Simulation summary

BaCaOSe in P63mc; GGA-PBEsol; formation energy -2.31 eV per atom
AgCdCuS2Se2Sn in P1; GGA-PBEsol; formation energy -0.36 eV per atom
CN2Ti4 in I-4m2; r2SCAN+D3(BJ)-ATM+SOC; formation energy -1.51 eV per atom
Hf2N2Ta in R3m; r²SCAN; formation energy -1.24 eV per atom
Co4IrNb in F-43m; HSE; formation energy -0.24 eV per atom
Pb3SnO in Pm-3m; GGA-PBEsol; formation energy -0.34 eV per atom
Ag4Cu4Ge in I4/mmm; BLYP (remark: doubtful: it includes the strain energy of another functional's geometry); formation energy 0.22 eV per atom
KIrF6 in R-3m; GGA-PBEsol; formation energy -1.93 eV per atom
AlIn2P2Sb in P3m1; MACE-MPA-0 (machine-learned potential); formation energy -0.18 eV per atom
BC3Y2 in Imm2; r²SCAN; formation energy 0.12 eV per atom
RuTi2Zr2 in R-3m; HSE; formation energy -0.40 eV per atom
BLaRu2Si2 in P4/mmm; HSE; formation energy -0.80 eV per atom
CdGeSe2 in P4/mmm; MS2; formation energy -0.32 eV per atom
hafnium(IV) nitride (Hf3N4) in Pnma; r2SCAN+SOC (remark: doubtful: it includes the strain energy of another functional's geometry); formation energy -1.87 eV per atom
LaO8Ta2Y in P2; MACE-MPA-0+D3(BJ) (machine-learned potential); formation energy -3.47 eV per atom
Sc2SnAs in R-3m; r²SCAN; formation energy -1.10 eV per atom
AgTi2V in P42/mmc; r²SCAN; formation energy 0.12 eV per atom
germanium disulfide (GeS2) in Fdd2; GGA-PBEsol; formation energy -0.35 eV per atom [experiment: GeS2 (phase not stated): formation enthalpy -125.4 kJ/mol (298 K)]
Ni5GaAs in P4/mmm; r²SCAN; formation energy -0.29 eV per atom
FeTi2V3 in R-3m; RPA@r2SCAN; formation energy -0.12 eV per atom
Al4CS4 in Cmc21; r2SCAN+rVV10; formation energy -0.98 eV per atom
CsIn2NbTe4 in I-42m; LAK (remark: doubtful: it includes the strain energy of another functional's geometry); formation energy -0.58 eV per atom
MgNi2Ti in Fm-3m; r2SCAN-L; formation energy -0.30 eV per atom
La2Zn in C2/c; HSE (remark: doubtful: it includes the strain energy of another functional's geometry); formation energy -0.10 eV per atom
Pt3S6Te2Ti in P3m1; BEEF-vdW; formation energy -0.19 eV per atom
MgGeSbAsO8 in Cm; GGA-PBEsol; formation energy -1.55 eV per atom
N2O3Sc4 in C2/m; LDA (remark: doubtful: it includes the strain energy of another functional's geometry); formation energy -3.01 eV per atom
AsAuBa in P-6m2; RPA@r2SCAN; formation energy -1.00 eV per atom
NiV2O6 in C2/m; rMS-RPBEl (remark: doubtful: it includes the strain energy of another functional's geometry); formation energy -1.84 eV per atom
ordered Mg0.25Zn0.75Se0.5S0.25Te0.25 in Cm; HSE; formation energy -0.92 eV per atom
AlReSi in P4/nmm; r2SCAN-L; formation energy -0.45 eV per atom
ordered Ga0.25Al0.75As0.75Sb0.25 in Cm; GGA-PBEsol; formation energy -0.32 eV per atom